{"compound": "one Y atom on defect-free freestanding single-layer 1T-TiS₂", "method": "rev-vdW-DF2 on r2SCAN+rVV10 geometries", "remark": "not checked against measurements", "through-plane migration barrier across the sheet from the landing site [eV]": 3.17}
{"compound": "bilayer of α-In2Se3-type Ga2S3 (fourfold side down) in AbBcA BcCaB stacking", "system": "stacking sequence read from the bottom up, capital letters denote anions", "method": "HSE06 on r2SCAN+rVV10 geometries", "remark": "not checked against measurements", "valence band maximum at 0.31 of the way from Γ to M relative to the upper vacuum level [eV]": -7.507, "projected weight of the highest-energy valence band state on layer 1 from the bottom [%]": 0.00, "projected weight of the highest-energy valence band state on layer 2 from the bottom [%]": 100, "CB edge position (M point) vs. top vacuum level [eV]": -6.384, "layer 1 contribution to the CBM (layers counted from the bottom) [%]": 99, "layer 2 contribution to the CBM (layers counted from the bottom) [%]": 1}
{"compound": "amorphous In-Ga-Zn-O (In:Ga:Zn = 2:1:2)", "system": "Zn atom (bonded to 4 O; 2.45 Å from the defect) at interstitial H (charge +1; as a hydroxyl; nearest metals Zn at 2.4 Å, Zn at 2.5 Å, In at 2.8 Å, Ga at 3.0 Å and In at 3.1 Å)", "method": "r2SCAN", "remark": "such values missed their lab check; a learned potential made the glass", "⁶⁷Zn quadrupolar coupling constant C_Q [MHz]": 16.1, "electric field gradient asymmetry parameter": 0.82}
{"compound": "SiH₃(NiPr₂)/β-Si₃N₄(0001) with 6.0 NH₂ and 6.0 NH per nm²", "system": "intact molecule, surface coverage 0.67 nm^-2", "method": "rev-vdW-DF2//r2SCAN+rVV10", "remark": "not checked against measurements", "electronic adsorption energy ΔE_ads, exothermic negative [eV]": -0.45}
{"compound": "Ruddlesden–Popper (RP) compound Ca₂TiO₄", "system": "Pbca, epitaxial (001) film, biaxial strain 0%", "method": "DD-PBE0 on r2SCAN+rVV10 geometries", "remark": "not checked against measurements", "calculated energy band gap [eV]": 4.27}
{"compound": "organosilicate glass (SiCOH) with one methyl group to three Si (modelled as Si30C10O55H30)", "system": "reaction Si-O + H2 → Si-H + H-O of one molecule with one Si-O bond, at one 1.63 Å bond picked for a low product, with the attacked Si bonded to 3 O and 1 C, and the leaving O to 2 Si at an angle of 145° to the bond", "method": "r2SCAN+rVV10", "remark": "this method missed its lab check on reaction energies; the glass is a bond-switching model", "reaction energy ΔE referenced to the isolated molecule and the bare glass, negative if favorable [eV]": 0.70}
{"compound": "reaction Mo((CH3)3CN)* → Mo(CH3C(CH2)(CH3)N)* + H* on Mo(110)", "method": "optB88-vdW//rev-vdW-DF2", "remark": "this method puts whole depositions too far uphill; a bond is so stretched that an adsorbate may be little more than its pieces; a ligand is bound by another atom than usual", "reaction energy with each species adsorbed separately [eV]": -0.08}
{"compound": "otherwise clean Si(001)-2×1", "system": "band of the Ge-H stretch of GeH bonded to three Si (2 modes per cell) at the reacting site before the step H* + H* → H2(g) (at neighbouring atoms of two dimers in one row (Ge-H and Ge-H)), 2.4 nm² cell", "method": "r2SCAN+rVV10", "ω_harm (lowest mode of the band) [1/cm]": 2059, "maximum harmonic wavenumber among the band's modes [1/cm]": 2088, "harmonic IR band position for out-of-plane polarization [1/cm]": 2074, "ω_harm (E ∥ surface) [1/cm]": 2066}
{"compound": "dissociation of adsorbed CH₃NCH₂ into adsorbed CH₃NCH and H on the Co/Si-terminated CoSi(100) surface", "method": "RPBE//rev-vdW-DF2", "activation barrier relative to the adsorbed reactant [eV]": 0.56, "apparent activation barrier, referenced to the gas-phase reactant [eV]": -0.35}
{"compound": "isolated neutral Ti–Xe atom pair", "system": "lowest electronic state found, unrestricted calculation", "method": "scalar-relativistic CCSD(T)", "remark": "unlike r2SCAN's", "excess of α over β electrons at an interatomic distance of 3 Å": 2}
{"compound": "Si(001)-(2×1) with spectator H adatoms and a single Sn atom buried directly below the reaction site", "system": "reaction SiH2Cl2(g) → SiH2Cl* + Cl* (dissociative adsorption) at the two atoms of one dimer (bare Si and bare Si), surface supercell of 2.36 nm²", "method": "HSE06-D3(BJ)//r2SCAN+rVV10", "remark": "not checked against measurements", "adsorption energy prior to reaction, negative for binding [eV]": -0.55, "energy of the product relative to the separated reactants [eV]": -2.53}
{"compound": "m-HfO₂", "system": "Se_{O}, O sublattice position coordinated by 4 Hf atoms, mean separation 2.20 Å, total spin magnetization 0 μB (charge state +4), 1 μB (charge state +3), metastable state of the +3 defect", "method": "DD-r2SCAN", "remark": "it has rearranged away from the named sites; one charge is never the lowest (negative U); an unsure charge correction; such values missed their lab check", "vertical emission energy for recombination of a conduction band electron with the defect in charge state +4 [eV]": 1.50, "vertical defect-to-conduction-band transition energy, initial charge +3 [eV]": 5.82}
{"compound": "the reaction CH3CH2CH3* → CH3CH2CH2* + H* on Si-terminated CoSi2(111)", "method": "harmonic transition-state theory on rev-vdW-DF2", "remark": "this method missed its lab check on barriers", "lg(k_fwd/s⁻¹) at 200 °C": 0.0, "lg(k_fwd/s⁻¹) at 300 °C": 2.1, "lg(k_fwd/s⁻¹) at 400 °C": 3.5, "log10 of the site-normalized backward rate constant in s⁻¹ at unit coverages, 300 °C": 1.5, "log10 γ at 300 °C, γ = reaction probability per gas-surface collision": -10.8}
{"compound": "pristine Ru(0001)", "system": "Si atom (bonded to O and 3 C) of intact adsorbed SiMe3(OH), adsorbed at a surface density of 0.99 × 10¹⁴ per cm²", "method": "RPBE ΔSCF on r2SCAN+rVV10 geometries", "remark": "its lab check passed, but had no case like this; the hole is probably overscreened in this small cell", "Fermi-referenced Si 2p3/2 XPS binding energy calibrated to a single measured peak [eV]": 101.20}
{"compound": "gas-phase dissociation HfMe(OMe) → Hf(OMe) + CH3", "method": "r2SCAN-D4//ωB97X-D3(BJ)", "remark": "not checked against measurements", "bond dissociation energy at 0 K [eV]": 2.64}
{"compound": "gas-phase dissociative electron attachment e⁻ + Zr(NMe2)2 → Zr(NMe2)⁻ + NMe2", "method": "r2SCAN-D4//ωB97X-D3(BJ)", "remark": "not checked against measurements; a ground state's spin is unsure", "minimum energy thermochemically required for the reaction at 0 K [eV]": 3.25}